When Er2AlGe2 (Immm) is calculated with DFT (r2SCAN), the mass that the first step takes up as O2 is 3.4 %.
We ran DFT (r2SCAN) on Ag2Cu7O8 (Cmm2) (species: O2, start: crystal) and found that its mass that the first step takes up as O2 is 2.0 %.